Computed values

Q: What does LDA give for a sheet of MoSeTe [P3m1] (3 layers) (remark: doubtful)?
A: The ionisation energy is 5.2 eV.

Q: What does LDA give for a (0 1 0) slab of orthorhombic Mo3Al [Immm, no. 71] (8.8 Å thick film)?
A: The work function Φ is 5.0 eV.

Q: What does PBEsol give for a (1 0 0) slab of C54 TiSi2 [Fddd, no. 70] (3.6 Å thick film)?
A: The average nearest-neighbour interatomic distance is 2.449 Å, the slab thickness between the outermost nuclei is 2.221 Å and the minimum distance between any two atoms is 2.434 Å.

Task: estimate the PBE result for a Zr substitutional on Nb (Zr_Nb) in cubic NbNiSi [F-43m, no. 216] (substituted fraction x = 1/8) (remark: doubtful).
Answer: density of states N(E) averaged over approximately E_F ± 0.4 eV 0.759 states/eV per atom